At the r²SCAN+rVV10 level, the reaction O-H* + HfCl4 → O-HfCl3* + HCl at a full inhibitor layer of bis(dimethylamino)dimethylsilane (bound by SiMe2(NMe2)2 + H* → SiC4H12N* + C2H7N; 2.1 per nm²), less one molecule per cell, on amorphous SiO$_2$ surface with an OH density of 4.1 nm⁻² (lateral cell area: 1.45 nm²) (remark: an unconfirmed saddle; one patch of a glass that a learned potential made; the reference layer relaxed to a lower form; the slab has a lower form) shows a transition-state H–Cl distance (reacting atoms) of 1.32 Å, a transition-state Hf–O distance (reacting atoms) of 2.01 Å, a TS O–H distance (reacting, shortest of 3) of 0.98 Å, a reacting O-H distance at the transition state, longest of 3 of 2.20 Å and a transition-state Hf–Cl distance (reacting atoms) of 2.78 Å.
At the r²SCAN+rVV10 level, the reaction O-H* + MoO2Cl2 → O-MoO2Cl* + HCl at a full inhibitor layer of tris(dimethylamino)(methyl)silane (bound by SiMe(NMe2)3 + H* → SiC5H15N2* + C2H7N; 1.8 per nm²), less one molecule per cell, on amorphous Al$_2$O$_3$ surface with an OH density of 7.2 nm⁻² (lateral cell area: 1.11 nm²) (remark: one patch of a glass that a learned potential made; other bonds change too; the slab has a lower form) shows a transition-state H–Cl distance (reacting atoms) of 1.52 Å, a transition-state Mo–O distance (reacting atoms) of 1.90 Å, a transition-state O–H distance (reacting atoms) of 1.25 Å and a transition-state Mo–Cl distance (reacting atoms) of 3.03 Å.